Simulation summary

According to r²SCAN+rVV10, an N atom (in C9H17N2Zr; bonded to 2 C and Zr; one of 2 alike) of the adsorbed product of the step O-H* + ZrCp(NMe2)3 → O-Zr(C5H5)(NMe2)2* + HNMe2 on hydroxylated α-Al2O3(0001), with 5.1 terminal OH and 5.1 bridging OH per nm² (coverage 0.73 per nm²) (remark: the product may have lower forms) has a shortest bond length N-C of 1.45 Å, a longest bond length N-C of 1.46 Å, a bond length N-Zr of 2.04 Å and a height above the adsorbate-free surface's top heavy atom of 2.7 Å.
According to r²SCAN+rVV10, an N atom (in C8H24N4Ta; bonded to 2 C and Ta; accepting an H bond from O; one of 2 alike) of the adsorbed product of the step O-H* + Ta(NMe2)5 → O-Ta(NMe2)4* + HNMe2 on hydroxylated bixbyite In2O3(111), with 3.4 bridging OH per nm² (coverage 0.56 per nm²) (remark: the product may have lower forms) has a shortest bond length N-C of 1.45 Å, a longest bond length N-C of 1.46 Å, a bond length N-Ta of 2.08 Å, a hydrogen-bond length from H to its acceptor (accepted from O) of 2.07 Å and a height above the adsorbate-free surface's top heavy atom of 2.4 Å.